{"formula": "Ga6N5As", "sg": "P31m", "xc": "mBJ", "mean electron mass [m_e]": 0.21}
{"formula": "SrCdOTe", "sg": "Cmc21", "xc": "r²SCAN", "mean electron mass [m_e]": 0.22}
{"formula": "Sr2CaBN3", "sg": "P4/mmm", "xc": "BEEF-vdW", "mean electron mass [m_e]": 0.32}
{"formula": "ordered Mg0.25Cd0.75As2", "sg": "C222", "xc": "optB88-vdW", "remark": "doubtful", "mean electron mass [m_e]": 0.22}
{"formula": "KYF4", "sg": "P4/mmm", "xc": "DFT-LDA", "mean electron mass [m_e]": 0.66}
{"formula": "Y2GeBr2", "sg": "R-3m", "xc": "r2SCAN+D3(BJ)", "mean electron mass [m_e]": 0.35}
{"formula": "CaZn2S2Te", "sg": "P3m1", "xc": "GLLB-SC", "mean electron mass [m_e]": 0.21}
{"formula": "RbICl2", "sg": "P63/mmc", "xc": "PBEsol+D3(BJ)", "mean electron mass [m_e]": 0.84}